DFT results

* AlInN2(110) (Pmc21) [wurtzite (10-10)] deposited on Ca2GeO4(100) (Pnma): r²SCAN+rVV10 work of separation (WoS) 2.09 J/m², shortest film–substrate distance 1.91 Å, dipole potential step across the interface 2.47 eV
* Mo(100) (Im-3m) deposited on Ir(100) (Fm-3m), coincidence cell 3: r²SCAN+rVV10 work of separation (WoS) 6.19 J/m², shortest film–substrate distance 2.52 Å, work function of the film minus that of the substrate -1.53 eV
* BN(0001) (P63/mmc) deposited on CsO(010) (Immm), coincidence cell 2: r²SCAN+rVV10 work of separation (WoS) 0.353 J/m², shortest film–substrate distance 2.89 Å, dipole potential step across the interface 0.373 eV
* TiAl(001) (P4/mmm) deposited on GeO2(110) (P42/mnm), coincidence cell 4: r²SCAN+rVV10 (remark: this method failed a lab check: work of separation) work of separation (WoS) 3.43 J/m²
* CdCl2(0001) (R-3m) deposited on BaSe(100) (Fm-3m), coincidence cell 2: r²SCAN+rVV10 work of separation (WoS) 0.243 J/m², shortest film–substrate distance 3.60 Å, dipole potential step across the interface -0.0633 eV
* Ta2N(10-10) (P-31m) deposited on ZrO2(100) (P42/nmc), coincidence cell 2: r²SCAN+rVV10 (remark: this method failed a lab check: work of separation) work of separation (WoS) 2.64 J/m²
* Ar(111) (Fm-3m) deposited on Cu3TaS4(110) (P-43m), coincidence cell 2: r²SCAN+rVV10 work of separation (WoS) 0.149 J/m², shortest film–substrate distance 3.29 Å, dipole potential step across the interface -0.265 eV
* AlN(10-10) (P63mc) deposited on PbS(100) (Fm-3m): r²SCAN+rVV10 work of separation (WoS) 1.08 J/m², shortest film–substrate distance 2.27 Å, dipole potential step across the interface 0.581 eV
* YOF(01-12) (R-3m) deposited on TiO2(101) (I41/amd), coincidence cell 2: r²SCAN+rVV10 work of separation (WoS) 0.905 J/m², shortest film–substrate distance 1.97 Å, dipole potential step across the interface -1.21 eV
* Im-3m Fe(110) on Pnma LaInO3(001), fit 2: r²SCAN+rVV10 (remark: this method failed a lab check: work of separation) work of separation (WoS) 2.46 J/m²
* P4/nmm BiOCl(001) on P4/nmm NdSF(001): r²SCAN+rVV10 work of separation (WoS) 0.798 J/m², shortest film–substrate distance 2.95 Å, dipole potential step across the interface -0.342 eV
* AgI(110) (F-43m) deposited on Na2Se(110) (Fm-3m): r²SCAN+rVV10 work of separation (WoS) 0.641 J/m², shortest film–substrate distance 2.58 Å, dipole potential step across the interface 1.41 eV
* NaScO2(0001) (R-3m) deposited on GaN(0001)A (P63mc): r²SCAN+rVV10 work of separation (WoS) 1.59 J/m², shortest film–substrate distance 2.11 Å, dipole potential step across the interface -4.58 eV
* BaNbO3(100) (Pm-3m) deposited on Mo3Ge(110) (Pm-3n), coincidence cell 2: r²SCAN+rVV10 work of separation (WoS) 3.22 J/m², shortest film–substrate distance 2.05 Å, work function of the film minus that of the substrate -1.44 eV
* Ge(110) (Fd-3m) deposited on Ga2Se3(010) (Cc): r²SCAN+rVV10 work of separation (WoS) 1.42 J/m², shortest film–substrate distance 2.41 Å, dipole potential step across the interface 0.564 eV
* Mo(100) (Im-3m) deposited on ZrSiO4(100) (I41/amd), coincidence cell 2: r²SCAN+rVV10 (remark: this method failed a lab check: work of separation) work of separation (WoS) 1.52 J/m²